DFT results

GGA-PBEsol gives a F-on-O substitution (FO) in monoclinic rubidium barium oxide Rb2BaO2 in C2/m (1 out of 14) (remark: doubtful) a total spin moment per cell of 0.000 μB and a largest atomic spin magnetic moment of 0.000 μB.
MEAM (force field) gives orthorhombic Mn5Fe intermetallic in Cmmm a polycrystalline shear modulus in the Voigt-Reuss-Hill approximation of 41.48 GPa, a Young's modulus (Voigt–Reuss–Hill average) of 113.3 GPa, a Poisson's ratio (Voigt–Reuss–Hill average) of 0.366, a polycrystalline longitudinal elastic wave velocity vl of 5.151 km/s, a shear sound speed (polycrystalline) of 2.368 km/s and a θD^el of 343.5 K.
r²SCAN predicts that monoclinic strontium copper germanide SrCu3Ge2(110) surface in C2/m (3.9 Å thick) has a near-Fermi-level density of states (DOS, window half-width ≈ 0.2 eV) of 0.516 states/eV per atom.
TM gives La5InAl4 in P4/mmm a near-Fermi-level density of states (DOS, window half-width ≈ 0.4 eV) of 0.537 states/eV per atom.
HSE06+D3 gives trigonal Ga9TeSe5S3 in P31m (closely spaced impurity pair) a theoretical widest gap in the density of states around EF of 1.726 eV, a theoretical energy of the lowest unoccupied state relative to the highest occupied state of 1.726 eV and a pair interaction energy E_int (negative values indicate attraction) of 0.082 eV.
GGA-PBEsol gives 211 MAX phase V2AlC a near-Fermi-level density of states (DOS, window half-width ≈ 0.4 eV) of 0.546 states/eV per atom.
GGA-PBEsol gives Cu4Al in P213 a near-Fermi-level density of states (DOS, window half-width ≈ 0.4 eV) of 0.309 states/eV per atom.
DFT-LDA gives monoclinic Mn4FeNi5 intermetallic in C2/m a near-Fermi-level density of states (DOS, window half-width ≈ 0.2 eV) of 1.059 states/eV per atom, a spin polarisation in the vicinity of the Fermi level of -63.44 % and a largest atomic spin magnetic moment of 3.358 μB.